* hexagonal Mg4Pt2GaSi [P-6m2], (11-20) facet, 8.6 Å slab: r²SCAN+SOC average DOS within approximately ±0.2 eV of the Fermi level 0.305 states/eV per atom
* orthorhombic RuWO5 [Pmma], (1 0 0) facet, 7.7 Å slab: rev-vdW-DF2 average DOS within approximately ±0.2 eV of the Fermi level 0.407 states/eV per atom
* AlB2-type vanadium diboride, (10-11) facet, 7.8 Å slab: DFT (LDA) average DOS within approximately ±0.2 eV of the Fermi level 0.386 states/eV per atom
* Y2Sb, (001) surface slab, around 8 Å in thickness: LDA+U average DOS within approximately ±0.2 eV of the Fermi level 0.863 states/eV per atom
* MoReS3Te [Pm], sheet, 5 layers: rVV10 (remark: doubtful: the cells may differ in a second way, such as a distortion that only some of them made, so their differences needn't come from the stated change) average DOS within approximately ±0.2 eV of the Fermi level 0.651 states/eV per atom
* tetragonal YRh2B2C [I4/mmm]: DFT (LDA) average DOS within approximately ±0.2 eV of the Fermi level 0.349 states/eV per atom
* tetragonal Ti2MoAl [P4/mmm], (1 1 0) facet, 6.8 Å slab: DFT-r2SCAN average DOS within approximately ±0.2 eV of the Fermi level 1.005 states/eV per atom
* orthorhombic CrPt5 [Cmmm], (0 1 0) facet, 11.7 Å slab: DFT-HSE06 average DOS within approximately ±0.2 eV of the Fermi level 0.684 states/eV per atom, spin polarisation in the vicinity of the Fermi level 26.84 %, largest on-site spin moment 3.224 μB
* hexagonal Mg3YSc3 [P63/m], (0001) facet, 7.8 Å slab: DFT-PBEsol average DOS within approximately ±0.2 eV of the Fermi level 1.898 states/eV per atom
* tetragonal RhCo8 [I4/mmm], (1 0 0) facet, 7.5 Å slab: DFT-r2SCAN average DOS within approximately ±0.2 eV of the Fermi level 0.777 states/eV per atom, spin polarisation in the vicinity of the Fermi level -61.41 %, largest on-site spin moment 2.152 μB
* MnRh2Al [Fm-3m], (110) surface, 6.3 Å film: DFT-HSE06 average DOS within approximately ±0.2 eV of the Fermi level 0.364 states/eV per atom, largest on-site spin moment 4.395 μB
* tetragonal PdGaAl [I4mm]: r²SCAN+D3(BJ)-ATM average DOS within approximately ±0.2 eV of the Fermi level 0.222 states/eV per atom, Fermi-surface average of v_F 10.63 10⁵ m/s
* CeO [Fm-3m], (001) surface, 7.4 Å film: DFT-PBEsol average DOS within approximately ±0.2 eV of the Fermi level 2.952 states/eV per atom
* Zr2CuZn6, (0001) film, about 11 Å thick (on the ordered crystal's own axes), with Hg for the outermost Zn: DFT-r2SCAN average DOS within approximately ±0.2 eV of the Fermi level 0.662 states/eV per atom
* orthorhombic ZrNi5B2 [Immm], (1 0 0) facet, 8.4 Å slab: r²SCAN+SOC average DOS within approximately ±0.2 eV of the Fermi level 0.490 states/eV per atom
* trigonal LaYZn2In2 [P-3m1], (11-20) facet, 9.3 Å slab: r²SCAN+rVV10+SOC average DOS within approximately ±0.2 eV of the Fermi level 0.680 states/eV per atom